DFT results

InGa2N3 in I-4m2, -2% uniaxial strain along [001]; GFN1-xTB (tight binding); lowest zone-center optical phonon frequency (negative if imaginary): 88.75 cm^-1
Li2TaNbO6 in C2; LDA; lowest zone-center optical phonon frequency (negative if imaginary): 64.99 cm^-1
ordered GaP0.5As0.5 in Pmn2_1; PET-OMAD-S (machine-learned potential); lowest zone-center optical phonon frequency (negative if imaginary): 67.78 cm^-1
CuPt-ordered InGaAs2 in R3m; GGA-PBE; lowest zone-center optical phonon frequency (negative if imaginary): 51.15 cm^-1
RhPt in R-3m, +1.2% shear strain between [1-100] and [11-20]; PET-OMAD-S (machine-learned potential); lowest zone-center optical phonon frequency (negative if imaginary): 126.5 cm^-1
MoRu in P-6m2, -3.6% biaxial strain in the (0001) plane, other dimensions held; GGA-PBEsol; lowest zone-center optical phonon frequency (negative if imaginary): 154.3 cm^-1
ScSbSeTe2 in R3m; PBE+D3(BJ); lowest zone-center optical phonon frequency (negative if imaginary): 46.24 cm^-1
alpha-lithium nitride; GGA-PBEsol; lowest zone-center optical phonon frequency (negative if imaginary): -96.77 cm^-1
WSeTe in P-6m2, +1.5% biaxial strain in the (0001) plane; LDA; lowest zone-center optical phonon frequency (negative if imaginary): 24.79 cm^-1
AgEuHfWO6 in F-43m; SevenNet-0 (machine-learned potential); lowest zone-center optical phonon frequency (negative if imaginary): -170.8 cm^-1
gallium(III) nitride, +3% shear strain between [1-100] and [0001]; GGA-PBEsol; lowest zone-center optical phonon frequency (negative if imaginary): 137.7 cm^-1
ordered W0.5Mo0.5 in Cmmm, -1.2% biaxial strain in the (001) plane; EAM (force field); lowest zone-center optical phonon frequency (negative if imaginary): 146.0 cm^-1